First-principles data

the gas-phase reaction Li(iPr-amd) → Li + iPr-amd (iPr-amd: N,N'-diisopropylacetamidinato) was studied in a collision-limit estimate on ωB97M-V//PBE0-D3(BJ) (remark: not checked against measurements), where its log10 of an upper bound on the high-pressure rate constant in s⁻¹ (200 °C) equals -24.4, its log10 of an upper bound on the high-pressure rate constant in s⁻¹ (300 °C) equals -17.2 and its log10 of an upper bound on the high-pressure rate constant in s⁻¹ (400 °C) equals -12.1.
Within a collision-limit estimate on PBE0-D3(BJ), the gas-phase reaction Ti(SiH3)(OMe)3 → Ti(SiH3)(OMe)2 + OMe (remark: not checked against measurements) is found to have a log10 of an upper bound on the high-pressure rate constant in s⁻¹ (200 °C) of -25.0, a log10 of an upper bound on the high-pressure rate constant in s⁻¹ (300 °C) of -17.1 and a log10 of an upper bound on the high-pressure rate constant in s⁻¹ (400 °C) of -11.6.
Within a collision-limit estimate on CCSD(T)//PBE0-D3(BJ), the gas-phase reaction Ba(NMe2)2 → Ba(NMe2) + NMe2 (remark: not checked against measurements) is found to have a log10 of an upper bound on the high-pressure rate constant in s⁻¹ (200 °C) of -9.2, a log10 of an upper bound on the high-pressure rate constant in s⁻¹ (300 °C) of -4.2 and a log10 of an upper bound on the high-pressure rate constant in s⁻¹ (400 °C) of -0.8.
Within a collision-limit estimate on CCSD(T)//PBE0-D3(BJ), the gas-phase reaction Sc(iBu)3 → Sc(iBu)2 + iBu (remark: not checked against measurements) is found to have a log10 of an upper bound on the high-pressure rate constant in s⁻¹ (200 °C) of -14.2, a log10 of an upper bound on the high-pressure rate constant in s⁻¹ (300 °C) of -8.1 and a log10 of an upper bound on the high-pressure rate constant in s⁻¹ (400 °C) of -3.9.
Within a collision-limit estimate on r²SCAN-D4//PBE0-D3(BJ), the gas-phase reaction Ir(Me-amd)(CO)2 → Ir(Me-amd)(CO) + CO (Me-amd: N,N'-dimethylacetamidinato) (remark: not checked against measurements) is found to have a log10 of an upper bound on the high-pressure rate constant in s⁻¹ (200 °C) of -14.9, a log10 of an upper bound on the high-pressure rate constant in s⁻¹ (300 °C) of -9.1 and a log10 of an upper bound on the high-pressure rate constant in s⁻¹ (400 °C) of -5.0.
the gas-phase reaction BCl2(OSiH3) → BCl2 + OSiH3 was studied in a collision-limit estimate on ωB97M(2)//PBE0-D3(BJ) (remark: not checked against measurements), where its log10 of an upper bound on the high-pressure rate constant in s⁻¹ (200 °C) equals -50.3, its log10 of an upper bound on the high-pressure rate constant in s⁻¹ (300 °C) equals -38.2 and its log10 of an upper bound on the high-pressure rate constant in s⁻¹ (400 °C) equals -29.7.
Within a collision-limit estimate on PBE0-D3(BJ), the gas-phase reaction TiF3(OH) → TiF3 + OH (remark: not checked against measurements) is found to have a log10 of an upper bound on the high-pressure rate constant in s⁻¹ (200 °C) of -30.6, a log10 of an upper bound on the high-pressure rate constant in s⁻¹ (300 °C) of -22.3 and a log10 of an upper bound on the high-pressure rate constant in s⁻¹ (400 °C) of -16.5.
the gas-phase reaction CrF2 → CrF + F was studied in a collision-limit estimate on PBE0-D3(BJ) (remark: not checked against measurements), where its log10 of an upper bound on the high-pressure rate constant in s⁻¹ (200 °C) equals -37.3, its log10 of an upper bound on the high-pressure rate constant in s⁻¹ (300 °C) equals -28.0 and its log10 of an upper bound on the high-pressure rate constant in s⁻¹ (400 °C) equals -21.5.
Within a collision-limit estimate on PBE0-D3(BJ), the gas-phase reaction MgH2 → MgH + H (remark: not checked against measurements) is found to have a log10 of an upper bound on the high-pressure rate constant in s⁻¹ (200 °C) of -13.9, a log10 of an upper bound on the high-pressure rate constant in s⁻¹ (300 °C) of -8.6 and a log10 of an upper bound on the high-pressure rate constant in s⁻¹ (400 °C) of -4.8.
the gas-phase reaction Be(OiPr)2 → Be(OiPr) + OiPr was studied in a collision-limit estimate on r²SCAN-D4//PBE0-D3(BJ) (remark: not checked against measurements), where its log10 of an upper bound on the high-pressure rate constant in s⁻¹ (200 °C) equals -34.4, its log10 of an upper bound on the high-pressure rate constant in s⁻¹ (300 °C) equals -25.0 and its log10 of an upper bound on the high-pressure rate constant in s⁻¹ (400 °C) equals -18.4.
the gas-phase reaction ZrF4(PMe3) → ZrF4 + PMe3 was studied in a collision-limit estimate on CCSD(T)//PBE0-D3(BJ) (remark: not checked against measurements), where its log10 of an upper bound on the high-pressure rate constant in s⁻¹ (200 °C) equals 8.5, its log10 of an upper bound on the high-pressure rate constant in s⁻¹ (300 °C) equals 10.1 and its log10 of an upper bound on the high-pressure rate constant in s⁻¹ (400 °C) equals 11.3.
the gas-phase reaction GaMe2(CH2Ph) → GaMe2 + CH2Ph was studied in a collision-limit estimate on ωB97M(2)//PBE0-D3(BJ) (remark: not checked against measurements), where its log10 of an upper bound on the high-pressure rate constant in s⁻¹ (200 °C) equals -11.1, its log10 of an upper bound on the high-pressure rate constant in s⁻¹ (300 °C) equals -5.8 and its log10 of an upper bound on the high-pressure rate constant in s⁻¹ (400 °C) equals -2.0.